When half-Heusler LiMgBi (F-43m) is calculated with DFT-PBEsol, the B0 is 34 GPa.

When Al2AgCu5 (P4/mmm) is calculated with EAM (force field), the B0 is 109 GPa.

We ran PET-OMat-S (machine-learned potential) on SrPtZnAl2 (I4mm) and found that its B0 is 65 GPa.

We ran PET-MAD-S 1.6 (machine-learned potential) on MgScTi (I4mm) and found that its B0 is 57 GPa.

We ran MACE-MPA-0 (machine-learned potential) on LaCuSb (P6_3/mmc) and found that its B0 is 69 GPa.

When Ca2Pd3Au (R-3m) is calculated with DFT-PBEsol, the B0 is 108 GPa.

We ran EAM (force field) on ordered Mo0.5W0.5Fe4 (Cmmm) and found that its B0 is 185 GPa.

When Mg3GaN (Pm-3m) is calculated with DFT-PBEsol, the B0 is 78 GPa.

We ran MACE-MPA-0 (machine-learned potential) on LaAu2Pt3 (Cmmm) and found that its B0 is 136 GPa.

We ran DFT-PBEsol on Ag2SiTe3 (Cmc2_1) and found that its B0 is 49 GPa.

We ran DFT-PBEsol on Zr4PdAu (P4/mmm) and found that its B0 is 134 GPa.

When KAgZn3SO3 (Cm) is calculated with DFT-PBEsol, the B0 is 53 GPa.

We ran DFT (LDA) on MoRu2Si (P4/mmm) and found that its B0 is 310 GPa.

When Ta3NbNi2 (Fmm2) is calculated with DFT-PBEsol, the B0 is 227 GPa.

When Rb4SiCN4 (C2/m) is calculated with PET-MAD-S 1.6 (machine-learned potential), the B0 is 24 GPa.

We ran PET-OMat-S+D3(BJ) (machine-learned potential) on BaAg2HfSeS3 (P1) and found that its B0 is 38 GPa.